| Formula | Space group | Case | Functional | Remark | Result |
|---|---|---|---|---|---|
| tetragonal strontium titanate | No. 140 | Re atom occupying a Ti lattice site, charge +2, spin 1/2, about C1 symmetry, nucleus: O with 1 Re at 1.95 Å, 1 Ti at 2.02 Å and 2 Sr at 2.72 to 2.74 Å, 1.95 Å from the atom with the most spin | DFT-HSE06 | some of the distortion may be the host's own | smallest-magnitude principal value of the ¹⁷O hyperfine tensor 7.80 MHz; ¹⁷O principal hyperfine coupling constant (middle by magnitude) 8.47 MHz; ¹⁷O A-tensor eigenvalue of largest magnitude -24.8 MHz; core correction A1c to the ¹⁷O Fermi-contact hyperfine coupling 7.71 MHz |
| gas-phase dissociative ionization e⁻ + GaCl2(hfac) → GaCl(hfac) + Cl⁺ + 2 e⁻ | - | hfac: hexafluoroacetylacetonato | PBE0-D3(BJ)//ωB97X-D3(BJ) | not checked against measurements | Eth (thermochemical, 0 K) 17.30 eV |